Calculated properties

- an isolated pair of neutral Tc and Os atoms, lowest electronic state found, the interaction energy over the bare nuclei's repulsion: scalar-relativistic r2SCAN (remark: not checked against measurements; r2SCAN's free Tc atom has a configuration that isn't the lowest in CCSD(T); lacks spin-orbit coupling, which matters here) screening function at an interatomic distance of 1.1 Å 0.00319, screening function at an interatomic distance of 1.2 Å 0.00204, screening function at an interatomic distance of 1.3 Å 0.00126, screening function at an interatomic distance of 1.4 Å 0.000731, screening function at an interatomic distance of 1.5 Å 0.000377, screening function at an interatomic distance of 1.6 Å 0.000147
- the reaction Al(CH3)3* → Al(CH3)2* + CH3* on Al-terminated Al3Ta(110): harmonic transition-state theory on rev-vdW-DF2 (remark: this method missed its lab check on barriers; the saddle is mainly another motion than the bond's breaking) log10 of the forward rate coefficient in s⁻¹ at 200 °C 9.4, log10 of the forward rate coefficient in s⁻¹ at 300 °C 10.0, log10 of the forward rate coefficient in s⁻¹ at 400 °C 10.4, log10(k_rev/s⁻¹) at 300 °C, per site at unit coverages 9.9, log10 of the reactive sticking coefficient at 300 °C 0.0
- conversion of the ring substituent C(CH3)2 to C(CH2)(CH3) in adsorbed cyclo[C(C(CH3)2)CH(O)CHC(CH2)CHCH], with release of H* onto Ru(0001): harmonic transition-state theory on rev-vdW-DF2 (remark: this method missed its lab check on barriers) log10 of the forward rate coefficient in s⁻¹ at 200 °C 13.0, log10 of the forward rate coefficient in s⁻¹ at 300 °C 13.1, log10 of the forward rate coefficient in s⁻¹ at 400 °C 13.1, log10(k_rev/s⁻¹) at 300 °C, per site at unit coverages 5.8
- gaseous Ni(OMe)2, name: dimethoxonickel: ωB97M-V//ωB97X-D3(BJ) (remark: not checked against measurements) VEA 1.12 eV, electron affinity (adiabatic) 1.55 eV, anion vertical detachment energy 1.83 eV
- pristine am-InGaZnO4 surface, F atom (bonded to C; F-C 1.39 Å) of intact adsorbed hexafluorobutadiene, θ = 0.86 nm⁻²: r2SCAN ΔSCF on r2SCAN+rVV10 geometries (remark: its lab check passed, but had no case like this; one small patch, and a learned potential made the glass; a bond of the surface opens) F 1s core-level binding energy (CLBE, from the surface's pre-adsorption vacuum level, aligned to one measured peak) 691.46 eV
- isolated neutral Ca–Ba atom pair, spin treatment: unrestricted, state: lowest found: scalar-relativistic r2SCAN excess of α over β electrons at an interatomic distance of 0.25 Å 2, excess of α over β electrons at an interatomic distance of 0.4 Å 2, excess of α over β electrons at an interatomic distance of 0.7 Å 2, excess of α over β electrons at an interatomic distance of 0.8 Å 2, excess of α over β electrons at an interatomic distance of 0.9 Å 2, excess of α over β electrons at an interatomic distance of 1 Å 4
- Ir grown on Ir(211) by thermal ALD with alternating CpIr(CO)2 and O3 pulses, doses: 10 Pa for 2 s then 100 Pa for 10 s, with 5 s purges: a mean-field microkinetic model on r2SCAN+rVV10//rev-vdW-DF2 (worse than guessing on published processes) (remark: this model missed its lab check; every site acts as a step edge in the model; the precursor already loosens a ligand as it lands; the model has no sink for the precursor's carbon, so any that stays limits growth; saturation is unsure, as dense layers rebuild the surface) minimum temperature of the ALD window, scanned from 50 to 400 °C 400 °C
- Ta (No. 229), sheared along [11-1] on (123), cell otherwise free to relax: DFT (r2SCAN) ΔV/V0 at shear strain γ = 24.5% 1.8 %, ΔV/V0 at shear strain γ = 24.9% 1.9 %, ΔV/V0 at shear strain γ = 25.4% 1.9 %, ΔV/V0 at shear strain γ = 26.2% 2.0 %